Calculated properties

## Zr3TaSe8, P substituting for Se (site 4 of 4) in a sheet, 12.5% P
mBEEF results
density of states within about 0.4 eV of the Fermi level: 0.158 states/eV per atom

## BaB2GeO6 (R-3, No. 148), Al-for-Ge substitution, 1 of 7 replaced
r²SCAN results
net spin moment of the cell: 1 μB
largest spin moment on one atom: 0.080 μB

## chromium thiophosphate (CrPS4) (C2/m, No. 12), 2D sheet, number of layers: 1
rev-vdW-DF2 results
ionization potential: 5.9 eV

## Sc2Ge2Se5 (Cm, No. 8)
r²SCAN results
hole mass (harmonic mean over directions): 0.317 m_e

## Mn2Ir2Co2GaSi (P-4m2, No. 115)
PBEsol results
density of states within about 0.4 eV of the Fermi level: 0.416 states/eV per atom
spin polarisation near the Fermi level: 77.15 %
largest spin moment on one atom: 3.265 μB

## Mn3ReO6 (P21/c, No. 14), (010) surface, t_film = 5.2 Å
r²SCAN results
remark: not the ground state
net moment: 1.4 μB per atom

## Sc4FeTe (C2/c, No. 15), (001) surface, t_film = 5.1 Å
PBEsol results
work function: 3.3 eV

## Sn3Ge4Si5 (Pm)
TASK results
calculated widest gap near the Fermi level: 0.234 eV
calculated gap between filled and empty levels: 0.234 eV